We ran HSE06 on trigonal Ni2LaMgP2 (space group P-3m1) and found that its density of states within about 0.4 eV of the Fermi energy is 0.319 states/eV per atom. We ran BLYP on a Pt atom occupying a Ni lattice site (Pt_{Ni}) in orthorhombic NiP2 (space group Pnnm) (1 of 8 replaced) and found that its density of states within about 0.4 eV of the Fermi energy is 0.225 states/eV per atom. We ran HSE06 on a neutral Ga vacancy (V_{Ga}) (5-fold site) in tetragonal Ga2PdIrLa (space group P4/nmm) (30-atom supercell) and found that its density of states within about 0.4 eV of the Fermi energy is 0.508 states/eV per atom. We ran optPBE-vdW on a neutral Ag vacancy (V_{Ag}) (site 2 of 3) in monoclinic Al6Ag6Ca (space group C2/m) (26-atom supercell) and found that its density of states within about 0.4 eV of the Fermi energy is 0.308 states/eV per atom. When a Pt atom occupying an Ir lattice site (Pt_{Ir}) in rhombohedral InIr2Sc4 (space group R-3m) (1 of 8 replaced) is calculated with r2SCAN+SOC, the density of states within about 0.4 eV of the Fermi energy is 0.522 states/eV per atom. When a neutral Al interstitial in Sr2Zn7Al (space group P-4m2) (30-atom cell) is calculated with HSE06, the density of states within about 0.4 eV of the Fermi energy is 0.363 states/eV per atom. We ran HSE06 on a neutral Pd antisite on the Pt site (Pd_{Pt}) in orthorhombic PdPtSi (space group Pnma) (24-atom supercell) and found that its density of states within about 0.4 eV of the Fermi energy is 0.145 states/eV per atom. We ran r²SCAN on trigonal WTaSe2Te2 (space group P3m1) and found that its density of states within about 0.4 eV of the Fermi energy is 0.391 states/eV per atom. We ran HISS on a Ge atom occupying an As lattice site (Ge_{As}) (8-fold site) in orthorhombic Ag4Sr2SbAs3 (space group C222) (1 of 9 replaced) and found that its density of states within about 0.4 eV of the Fermi energy is 0.199 states/eV per atom. When tetragonal ScY2MgC (space group P4/mmm) is calculated with r2SCAN+rVV10, the density of states within about 0.4 eV of the Fermi energy is 0.835 states/eV per atom. We ran BEEF-vdW on a neutral W-on-Ta antisite in TaNbW2 (space group Fm-3m) (32-atom cell) and found that its density of states within about 0.4 eV of the Fermi energy is 0.733 states/eV per atom. When an I atom occupying a Se lattice site (I_{Se}) (next to 4 In) in rhombohedral In4MnMgSe8 (space group R3m) (1 of 16 replaced) is calculated with r²SCAN (remark: not the ground state), the density of states within about 0.4 eV of the Fermi energy is 0.086 states/eV per atom, the degree of spin polarisation around EF is -32.55 %, the net spin magnetisation per cell is 9.571 μB and the maximum site-projected spin moment is 4.479 μB. When Au substituting for Zn in B2 YbZn (space group Pm-3m) (1 in 16) is calculated with OFR2 (remark: doubtful), the density of states within about 0.4 eV of the Fermi energy is 0.547 states/eV per atom. When HfZrCS (space group P-3m1) is calculated with SG4, the density of states within about 0.4 eV of the Fermi energy is 0.216 states/eV per atom. When a Cu atom occupying a Ni lattice site (Cu_{Ni}) in tetragonal NiPt2Y3 (space group P4/mmm) (Cu doping level: 25%) is calculated with HSE06 (remark: doubtful: the k-mesh, or the interpolation on it, may be too coarse), the density of states within about 0.4 eV of the Fermi energy is 0.522 states/eV per atom. When a Co atom occupying a Pt lattice site (Co_{Pt}) (4-fold site) in orthorhombic Pt3TiCa2Si4 (space group C222) (1 of 9 replaced) is calculated with r²SCAN, the density of states within about 0.4 eV of the Fermi energy is 0.506 states/eV per atom. We ran optB88-vdW on Au substituting for Ag in AgInSe2 (space group R-3m) (1 in 7) and found that its density of states within about 0.4 eV of the Fermi energy is 0.360 states/eV per atom. When trigonal Cu7Ni5 (space group P3m1) is calculated with r²SCAN, the density of states within about 0.4 eV of the Fermi energy is 0.723 states/eV per atom, the degree of spin polarisation around EF is -51.36 % and the maximum site-projected spin moment is 0.636 μB. We ran HISS on an In atom occupying a Pd lattice site (In_{Pd}) (next to 3 Ga and 6 La) in hexagonal GaPdLa (space group P-62m) (In doping level: 16.7%) and found that its density of states within about 0.4 eV of the Fermi energy is 0.500 states/eV per atom. We ran r²SCAN on a neutral Fe antisite on the Mn site (Fe_{Mn}) (next to 12 Mn) in cubic FeMn7 (space group Fm-3m) (32-atom supercell) and found that its density of states within about 0.4 eV of the Fermi energy is 0.746 states/eV per atom, its degree of spin polarisation around EF is -55.86 % and its maximum site-projected spin moment is 3.818 μB. When a Nb atom occupying a Ta lattice site (Nb_{Ta}) (next to 8 Co and 4 Ru) in tetragonal Co3Ru3Ta2 (space group P-4m2) (1 of 8 replaced) is calculated with EV93, the density of states within about 0.4 eV of the Fermi energy is 1.122 states/eV per atom. When monoclinic Pt2LaMg2 (space group P2/m) is calculated with r²SCAN, the density of states within about 0.4 eV of the Fermi energy is 0.499 states/eV per atom. When a Cd atom occupying a Ga lattice site (Cd_{Ga}) in orthorhombic GaZnMg6 (space group Amm2) (1 of 8 replaced) is calculated with BLYP, the density of states within about 0.4 eV of the Fermi energy is 0.371 states/eV per atom. When Zr substituting for Ti (next to 3 Al, 12 Mn and 1 Ti) in Ti3Mn8Al (space group P3m1) (1 in 9) is calculated with r2SCAN+SOC, the density of states within about 0.4 eV of the Fermi energy is 1.053 states/eV per atom.